Simulation summary

formula & symmetry & theory & result \\
\hline
Zr6CoRh5 & Immm & r²SCAN & NN Zr–Rh separation 2.78 angstrom; NN Zr–Co separation 2.82 angstrom \\
Pt3Bi5Te & P2/m & r2SCAN+rVV10 & NN Pt–Te separation 2.68 angstrom; NN Pt–Bi separation 2.75 angstrom \\
NaCeScCl6 & C2/c & r2SCAN+U & NN Sc–Cl separation 2.54 angstrom; NN Ce–Cl separation 2.78 angstrom; NN Na–Cl separation 2.83 angstrom \\
Cs2TaI4Br2 & C2/m & r2SCAN+rVV10 & NN Ta–Br separation 2.52 angstrom; NN Ta–I separation 2.83 angstrom; NN Cs–Br separation 3.88 angstrom \\
Tb3Ni6Al2 & Im-3m & r²SCAN & NN Ni–Al separation 2.46 angstrom; NN Tb–Ni separation 2.77 angstrom \\
Fe4Ge & P-1 & r²SCAN & Fe–Fe nearest-neighbor distance 2.40 angstrom; NN Fe–Ge separation 2.50 angstrom \\
Sc2VFe3 & P63/mmc & r²SCAN & Fe–Fe nearest-neighbor distance 2.47 angstrom; NN V–Fe separation 2.54 angstrom; NN Sc–Fe separation 2.93 angstrom \\
Ce4TiO4Te4 & C2/m & r²SCAN & NN Ti–O separation 1.94 angstrom; NN Ce–O separation 2.33 angstrom; NN Ti–Te separation 2.89 angstrom; NN Ce–Te separation 3.24 angstrom \\